With r²SCAN, we obtain for the Ta-V-Mn compound TaVMn4 in F-43m a calculated band gap of 0.00 eV.
Calculations on Fe5AsN4 in P1 with r2SCAN+rVV10 yield a volume per atom of 11.7 Å3/atom.